Simulation summary

crystal; system; theory; remark; log10 of the pseudo-first-order Eyring rate constant per bond in s⁻¹ at 80 °C in pure water; log10 of the pseudo-first-order Eyring rate constant per bond in s⁻¹ at 160 °C in pure water
the aqueous cleavage of the Si-Si bond of Si(OH)2F-SiH3 (a cluster model of silicon) by water; 3 further explicit waters, in pure water, associative path; DLPNO-CCSD(T)/CBS//B3LYP-D4 plus ωB97M-V/SMD solvation; "this method missed its lab check; the change with temperature is unreliable"; -3.0; -1.6